Simulation summary

compound  space group  method  result
Y2Au2Te  Amm2  MACE-MPA-0 (machine-learned potential)  Γ-point frequency of the computational cell's topmost phonon branch 170.2 cm⁻¹
NaAuC₂ (sodium gold carbide)  P6̄m2  r²SCAN  Γ-point frequency of the computational cell's topmost phonon branch 2023 cm⁻¹
half-Heusler ZrCoSb  F4̄3m  r²SCAN  Γ-point frequency of the computational cell's topmost phonon branch 233.0 cm⁻¹
Sr4HfPbO8  P2/m  HSE  Γ-point frequency of the computational cell's topmost phonon branch 635.4 cm⁻¹; enthalpy of mixing ΔH_mix from the Pbam end members Sr₂HfO₄ and Sr₂PbO₄ 4.450 meV atom⁻¹
PbCd₂Se₃ (lead cadmium selenide)  Imm2  r²SCAN  Γ-point frequency of the computational cell's topmost phonon branch 178.4 cm⁻¹
rocksalt InN  Fm3̄m  HSE  Γ-point frequency of the computational cell's topmost phonon branch 511.1 cm⁻¹
SbNbO4  Cmc21  SevenNet-0 (machine-learned potential)  Γ-point frequency of the computational cell's topmost phonon branch 809.6 cm⁻¹
Hg₃STeSe  P2₁  r²SCAN  Γ-point frequency of the computational cell's topmost phonon branch 252.0 cm⁻¹; enthalpy of mixing ΔH_mix from the Cmc21 end members Hg₃SSe₂ and Hg₃STe₂ 2.521 meV atom⁻¹